Calculated properties

Q: What does optB88-vdW//rev-vdW-DF2 give for the reaction N2H4* → NH2NH* + H* on Ru(0001) precovered with 1.3 dmbd per nm² (1.59 nm² cell, dmbd: 2,3-dimethylbutadiene) (remark: the same calculation in rev-vdW-DF2 missed its lab check on clean surfaces' barriers; any barrier to entering the layer is left out)?
A: The energy of the transition state relative to the gas-phase reactant is -0.46 eV.

Q: What does r²SCAN+rVV10//rev-vdW-DF2 give for the reaction Cu(P(CH3)3)Cp(g) + 25/4 O2(g) → Cu(s) + P(CH3)3(g) + 5 CO2(g) + 5/2 H2O(g) (remark: this method missed its lab check, putting depositions too far uphill)?
A: The electronic reaction energy is -26.51 eV, the reaction free energy with each gas at 1 bar (200 °C) is -26.94 eV, the reaction free energy with each gas at 1 bar (300 °C) is -27.06 eV and the reaction free energy with each gas at 1 bar (400 °C) is -27.19 eV.